formula & symmetry & system & theory & remark & result \\
\hline
Cd2I3Cl & R-3m, No. 166 & +0.8% isotropic strain within the (0001) plane & PBEsol+D3(BJ) & - & conduction-band effective mass 0.45 m₀ \\
InGa3O6 & Cm, No. 8 & -2% isotropic strain within the (010) plane & DFT (PBE) & doubtful & harmonic mean of the directional hole effective masses 1.303 m₀ \\